DFT results

Crystal & Method & Remark & Result \\
\hline
Ga$_{0.5}$Al$_{0.5}$N/In$_{0.1875}$Al$_{0.375}$Ga$_{0.4375}$N interface grown on GaN(0001) & HSE06+SOC & - & electron barrier from Ga0.5Al0.5N into In0.1875Al0.375Ga0.4375N -0.650 eV; calculated E$_{g}$(Ga0.5Al0.5N) 4.121 eV; calculated E$_{g}$(In$_{0.1875}$Al$_{0.375}$Ga$_{0.4375}$N) 3.201 eV \\
β-Ga$_{1.75}$Al$_{0.25}$O$_{3}$/β-AlGa$_{0.5}$In$_{0.5}$O$_{3}$ interface grown on β-Ga$_{2}$O$_{3}$(001) & a dielectric-dependent hybrid+SOC & - & electron barrier from β-Ga1.75Al0.25O3 into β-AlGa0.5In0.5O3 -0.025 eV; calculated E$_{g}$(β-Ga1.75Al0.25O3) 5.231 eV; calculated E$_{g}$(β-AlGa0.5In0.5O3) 5.142 eV \\
Al0.125Ga0.875Sb/GaSb on InAs(110) & HSE06+SOC & - & electron barrier from Al$_{0.125}$Ga$_{0.875}$Sb into GaSb -0.068 eV; hole barrier from Al$_{0.125}$Ga$_{0.875}$Sb into GaSb -0.054 eV; calculated E$_{g}$(Al$_{0.125}$Ga$_{0.875}$Sb) 0.741 eV; calculated E$_{g}$(GaSb) 0.619 eV \\
Al$_{0.3125}$In$_{0.6875}$As/In$_{0.8125}$Al$_{0.1875}$As$_{0.9375}$P$_{0.0625}$ interface grown on In$_{0.8125}$Ga$_{0.1875}$As(110) & HSE06+SOC & - & electron barrier from Al0.3125In0.6875As into In0.8125Al0.1875As0.9375P0.0625 -0.102 eV; hole barrier from Al0.3125In0.6875As into In0.8125Al0.1875As0.9375P0.0625 -0.011 eV; calculated E$_{g}$(Al0.3125In0.6875As) 0.864 eV; calculated E$_{g}$(In$_{0.8125}$Al$_{0.1875}$As$_{0.9375}$P$_{0.0625}$) 0.751 eV \\
Hg$_{0.3125}$Cd$_{0.6875}$Se$_{0.9375}$Te$_{0.0625}$/CdS$_{0.5625}$Se$_{0.375}$Te$_{0.0625}$ interface grown on GaSb(001) & HSE06+SOC & - & electron barrier from Hg$_{0.3125}$Cd$_{0.6875}$Se$_{0.9375}$Te$_{0.0625}$ into CdS$_{0.5625}$Se$_{0.375}$Te$_{0.0625}$ 0.463 eV; hole barrier from Hg$_{0.3125}$Cd$_{0.6875}$Se$_{0.9375}$Te$_{0.0625}$ into CdS$_{0.5625}$Se$_{0.375}$Te$_{0.0625}$ 0.357 eV; calculated E$_{g}$(Hg$_{0.3125}$Cd$_{0.6875}$Se$_{0.9375}$Te$_{0.0625}$) 0.739 eV; calculated E$_{g}$(CdS$_{0.5625}$Se$_{0.375}$Te$_{0.0625}$) 1.558 eV \\
AlSb$_{0.5625}$As$_{0.4375}$/Ga$_{0.125}$In$_{0.875}$P interface grown on InP(001) & HSE06+SOC & - & electron barrier from AlSb0.5625As0.4375 into Ga0.125In0.875P -0.594 eV; hole barrier from AlSb0.5625As0.4375 into Ga0.125In0.875P 0.460 eV; calculated E$_{g}$(AlSb0.5625As0.4375) 1.480 eV; calculated E$_{g}$(Ga0.125In0.875P) 1.345 eV \\
Ga$_{0.3125}$Al$_{0.6875}$P/GaAs interface grown on GaAs(110) & HSE06+SOC & - & electron barrier from Ga0.3125Al0.6875P into GaAs 0.030 eV; hole barrier from Ga0.3125Al0.6875P into GaAs -0.723 eV; calculated E$_{g}$(Ga0.3125Al0.6875P) 1.997 eV; calculated E$_{g}$(GaAs) 1.304 eV \\
Sr$_{0.5}$Ba$_{0.5}$TiO$_{3}$/Ag$_{0.5}$K$_{0.5}$NbO$_{3}$ interface grown on SrTiO$_{3}$(001) & a dielectric-dependent hybrid+SOC & this method failed a lab check: barrier for electrons & electron barrier from Sr0.5Ba0.5TiO3 into Ag0.5K0.5NbO3 -0.436 eV \\